compound	symmetry	system	method	remark	result
Cd3Tl2Sb3	P-1	P substituting for Sb (next to 3 Cd and 1 Sb), 1 in 12	r²SCAN	doubtful: it includes the strain energy of another functional's geometry	substitution energy 0.21 eV
LaYAgCu intermetallic	P4mm	-	SevenNet-l3i5 (machine-learned potential)	-	bulk modulus 58 GPa
CaMgYZn intermetallic	P4mm	-	PET-OMAD-S (machine-learned potential)	-	shear modulus (Hill average) 22.01 GPa; Young's modulus (Hill average) 55.40 GPa; elastic constant C11 57.25 GPa; elastic constant C12 28.68 GPa; elastic constant C13 31.26 GPa; elastic constant C33 48.08 GPa
CaAu6Zn6 intermetallic	C2/m	V_Zn× (site 2 of 2), simulation box of 26 atoms	r²SCAN	-	mean outward shift of the defect site's first shell of neighbours -0.070 Å; largest shift of a host atom 0.216 Å
Al7As5N2	Cm	Si_Al (site 4 of 4), sublattice concentration 1/14	LDA	doubtful: it includes the strain energy of another functional's geometry	substitution energy 0.88 eV
SrZn3Ga9 intermetallic	P-1	V_Ga× (next to 8 Ga, 2 Sr and 2 Zn), 26 atoms per supercell, pure elements as reference	SOGGA	doubtful: it includes the strain energy of another functional's geometry	formation energy 0.49 eV
Ga7Te10	R32	-	RS-DDH	-	calculated widest gap near the Fermi level 1.507 eV; calculated gap between filled and empty levels 1.507 eV
ZrTe2	C2/m	(010) surface, 3.9 Å film	r2SCAN+SOC	-	electron affinity 4.52 eV
Ag2AlBO4	I-4	-	PBEsol	-	formation energy -1.70 eV/atom
magnesium titanium oxide MgTi3O6	R-3	-	r²SCAN	doubtful: the gap is so narrow that the bands may be inverted	hole mass (harmonic mean over directions) 1.839 m_e
CdSe2Te3Zn4(11-20) surface	R3m	8.4 Å slab	r²SCAN	-	electron affinity 3.53 eV
EuHBr	P4/nmm	-	PET-OMat-S (machine-learned potential)	-	shear modulus (Hill average) 16.46 GPa; Young's modulus (Hill average) 40.12 GPa; elastic constant C11 68.73 GPa; elastic constant C12 19.89 GPa; elastic constant C13 20.40 GPa; elastic constant C33 17.31 GPa